compound & system & theory & remark & C_Q(⁷¹Ga) [MHz] \\
\hline
amorphous Ga-Zn mixed oxide with a molar Ga-to-Zn ratio of 1:1 & Ga atom (bonded to 4 O; 3.81 Å from the defect) at an O vacancy holding one H (charge -1; as H on metal; the missing O was bonded to 2 Ga and 1 Zn; nearest metals Ga at 1.2 Å, Ga at 1.8 Å, Zn at 2.1 Å, Ga at 3.4 Å and Ga at 3.7 Å) & LAK on r2SCAN geometries & such values missed their lab check; a learned potential made the glass; metals trap two of the electrons & 14.9 \\